DFT results

surface reaction BH3_ads → BH2_ads + H_ads on Mo(110) with 1.7 × 10¹⁴ cm⁻² of preadsorbed (CH3)3CN, simulation cell of 1.75 nm² in the surface plane; RPBE//rev-vdW-DF2; E_TS − E_IS, with the adsorbed reactant as initial state 0.33 eV; reverse reaction barrier with respect to separately adsorbed products 0.62 eV
the reaction Ru(cymene)(chd)* → Ru(cyclo[C(CH(CH2)(CH3))CHCHC(CH3)CHCH])(chd)* + H* on Ru(10-15), chd: 1,3-cyclohexadiene, cymene: p-cymene; RPBE//rev-vdW-DF2; E_TS − E_IS, with the adsorbed reactant as initial state 1.01 eV; transition-state level on the energy profile, with the gas-phase reactant as zero -1.04 eV